DFT results

According to r²SCAN+rVV10, a niobium atom occupying an aluminum lattice site in cubic AlSb (space group F-43m, cubic) (substitution level 1/16) has a total spin moment m_s of the cell of 2 μ_B and a maximum spin magnetic moment on a single atom of 1.475 μ_B.
According to r²SCAN, a neutral molybdenum-on-sulfur antisite defect (next to 2 Mo and 1 W) in a sheet of ZrWMoS6 (27-atom supercell) has a calculated electronic gap between occupied and empty levels of 0.089 eV.